Q: What does rev-vdW-DF2//r2SCAN+rVV10 give for the etch step (*N)(*O)2Si(NH2) + HF(g) + H2O(g) → (*N)(*O)2SiF + H2O(g) + NH3(g) (HF replacing NH2, with H2O as the proton's relay) on amorphous Si₂N₂O surface bearing 1.7 NH₂ groups, 3.4 OH groups and 3.4 NH groups per square nanometer (Si site with initial bond lengths Si-O 1.63, 1.64 Å and Si-N 1.71, 1.72 Å, breaking the 1.71 Å bond, 1.18 nm² cell) (remark: not checked against measurements; its edge-sharing tetrahedra may be unusually reactive; one patch of a glass that a learned potential made; one site of one small amorphous model; the surface is metastable, as it has a lower form)?
A: The overall reaction energy (isolated reactants to isolated products) is -0.83 eV, the relative energy of the adsorbed product state (separated reactants = 0) is -2.02 eV and the total desorption energy of the two gaseous products is 1.19 eV.

Task: estimate the r2SCAN-D4//rev-vdW-DF2 result for solid Cu(C9H15N2)2 (C9H15N2 has SMILES CCN=C(C)C=C1CCC[N-]1) (molecular crystal, space group C2/c, 2 formula units per primitive cell) (remark: the same calculation in rev-vdW-DF2 missed its lab check on differences between like compounds).
Answer: electronic energy change on sublimation (no vibrational terms) 127.2 kJ mol⁻¹, enthalpy change on sublimation at 298 K 123.5 kJ mol⁻¹ and D4 dispersion contribution to the static sublimation energy 84.4 kJ mol⁻¹

Q: What does one-shot HSE06 on r2SCAN+rVV10 orbitals and geometries give for a vacuum-separated HfO₂ (110) slab containing 12 cation planes and constructed from the cubic structure (space group Fm-3m) (unpassivated, symmetry enforced) (remark: not checked against measurements; keeps its phase only while its symmetry is held)?
A: The surface formation energy (mean of both faces) is 1.51 J m-2 and the energy with respect to the bulk monoclinic (P21/c) phase is 520.3 meV per cation.

Q: What does RPBE//r2SCAN+rVV10 give for the reaction H(surface) + HBr(g) → Br(surface) + H2(g) on H-terminated Si(111) surface, one H atop each top Si atom, after Br substitution of 0.9 H nm⁻² (surface unit cell of 1.15 nm²) (remark: r2SCAN+rVV10 missed its lab check on metals)?
A: The ΔEr averaged over coverage from 0 to this value is -0.69 eV.